Computed values

We ran rev-vdW-DF2 on the reaction Cu(hfac)2(g) + H2(g) → Cu(s) + 2 Hhfac(g) (Hhfac: hexafluoroacetylacetone (enol), hfac: hexafluoroacetylacetonate) (remark: this method missed its lab check, putting depositions too far uphill) and found that its reaction energy (electronic) is -1.05 eV, its thermodynamic driving force as ΔG of reaction at 200 °C, each gas at 1 bar is -1.18 eV, its thermodynamic driving force as ΔG of reaction at 300 °C, each gas at 1 bar is -1.24 eV and its thermodynamic driving force as ΔG of reaction at 400 °C, each gas at 1 bar is -1.29 eV.